According to HSE06 hybrid DFT, a B atom occupying a Si lattice site paired with a N atom occupying an O lattice site (BSi–NO) in low quartz (SiO₂) (charge 0, spin 1, about C1 symmetry, nucleus: O with 2 Si at 1.59 to 1.62 Å, 2.63 Å from the atom with the most spin) (remark: the ground state is unsure; HSE06, which gave the structure, may spread the hole too far) has a l = 1 component of the spin population in the atom's PAW sphere of 0.025 electrons. According to HSE06 hybrid DFT, a hafnium–oxygen divacancy (VHf–VO) in o-HfO₂ (space group #29) (charge -1, spin 1/2, on the O site with 3 Hf at a mean 2.10 Å, about C1 symmetry, nucleus: O with 3 Hf at 2.06 to 2.21 Å and 1 O at 2.22 Å, 2.22 Å from the atom with the most spin) (remark: this charge is never the stable one; the electron may be partly the host's own) has a l = 1 component of the spin population in the atom's PAW sphere of 0.238 electrons.